Computed values

KTl2SbI6 [No. 146] | r²SCAN+rVV10 | ⟨V_Bader⟩(K): 22.2 Å^3 | ⟨V_Bader⟩(Tl): 35.3 Å^3 | ⟨V_Bader⟩(Sb): 23.1 Å^3 | ⟨V_Bader⟩(I): 52.8 Å^3
Ca2PtZn7 [No. 115] | r²SCAN | ⟨V_Bader⟩(Ca): 14.2 Å^3 | ⟨V_Bader⟩(Pt): 25.7 Å^3 | ⟨V_Bader⟩(Zn): 18.4 Å^3
Cs2FeTe2 [Ibam] | r²SCAN+rVV10 | ⟨V_Bader⟩(Cs): 41.9 Å^3 | ⟨V_Bader⟩(Fe): 15.7 Å^3 | ⟨V_Bader⟩(Te): 52.5 Å^3
Tl4HgF4 [No. 87] | r²SCAN+rVV10 | ⟨V_Bader⟩(Tl): 27.3 Å^3 | ⟨V_Bader⟩(Hg): 34.6 Å^3 | ⟨V_Bader⟩(F): 13.6 Å^3